According to transition-state theory on r2SCAN+rVV10, the reaction [C7H5O2]* + MoCl5 → Cl* + [C7H5O2]MoCl4 at a full inhibitor layer of benzoic acid (bound by PhCOOH + NH2* → C7H5O2* + NH3; 4.3 per nm²) on non-crystalline Si3N4 with 4.3 surface NH2 and 4.3 surface NH per square nanometer (1.16 nm² supercell, gas pressure 10 Pa) (remark: not checked against measurements; from a constrained structure, not a true saddle; its edge-sharing tetrahedra may be unusually reactive; one patch of a glass that a learned potential made; the slab has a lower form; with estimated vibrations) has a log10 of the first-order pre-exponential factor for reaction of the adsorbed species in s⁻¹ at 400 °C of 10.7 and a lg(k/s⁻¹) for the reaction starting from the adsorbed state, 400 °C of -20.6.

At the transition-state theory on optB88-vdW//r2SCAN+rVV10 level, the reaction C3H9Si* + H2O → C3H10OSi + H* at a full inhibitor layer of chlorotrimethylsilane (bound by SiMe3Cl → SiC3H9* + Cl*; 2.0 per nm²) on pristine W(110) (1.48 nm² supercell, gas pressure 10 Pa) (remark: r2SCAN+rVV10 missed its lab check on layers' densities and losses; with estimated vibrations) shows a kB T² d ln k_des/dT for the gaseous product at 250 °C of 1.23 eV and a base-10 logarithm of the product desorption rate constant in s⁻¹ at 250 °C of 8.8.

According to rev-vdW-DF2, an ordered monolayer of the thiol C2H6S (R-SH → RS* + ½ H2, R = ethyl) on pristine (100) face of TiN (4.48 molecules per square nanometre, with 2 in the computational cell) (remark: this kind of calculation missed its lab check; such changes were mostly too negative) has a work function difference (coated minus uncoated) of 0.90 eV.

At the r2SCAN+rVV10 level, aniline adsorbed on AlN(0001), with NH2 on three in four of the top Al atoms and NH3 on the rest (coverage 1.00 per nm², intact) (remark: not checked against measurements; the slab has an unscreened polarization field) shows an adsorption energy (negative if bound) of -0.64 eV.